Simulation summary

Q: What does r²SCAN+rVV10 give for a surface O atom (bonded to Si, and to Zr of the adsorbate; 0.5 Å below the adsorbate-free surface's top heavy atom; one of 3 alike) beside the adsorbed product of the step O-H* + (O)2ZrCl2* → (O)3ZrCl* + HCl (earlier: ZrCl4 binds at O-H and loses Cl as HCl, then the grafted group loses Cl as HCl to another O-H) on amorphous SiO2 with a surface OH density of 4.1 nm⁻² (at a coverage of 0.69/nm²) (remark: one small patch, and a learned potential made the glass; the surface is metastable, as it has a lower form; the product may have lower forms)?
A: The bonded O–Si distance is 1.63 Å and the oxygen–zirconium bond distance to the adsorbate is 1.99 Å.